DFT results

| compound | space group | case | functional | remark | result |
|---|---|---|---|---|---|
| ZnRhB₄C₁₆N₁₆ | C2/m | - | r2SCAN+rVV10 | the magnetic order is undecided | max. atomic moment 0.65 μ_B; magnetization 0.02 T; lowest energy among non-FM spin configurations, referenced to FM 0.0 meV per magnetic atom |
| Sc₅Te₆ | C2/m | - | r2SCAN | - | total magnetic moment per atom 0.00 Bohr magnetons per atom |
| IrSbSe₄ | C2/m | - | derived from a search for surface states (r2SCAN) | - | surface-to-bulk band gap ratio (semilocal DFT) 100 % |
| Ti3TlC | Pm-3m | (100) surface | r2SCAN | - | Ead of H using r²SCAN -0.901 eV |